Within HSE06 ΔSCF on r2SCAN+rVV10 geometries, a C atom (in C2H6Ga; bonded to 3 H and Ga; one of 2 alike) of reacted GaMe3 (split into C2H6Ga (on C) and CH3 (on Si)) on bare 4H-SiC(11-20) (coverage 0.93 per nm²) (remark: not checked against measurements; other products may be lower) is found to have a C 1s binding energy shift with respect to C bound to 3 H and one Ga in gaseous trimethylgallium of -0.59 eV.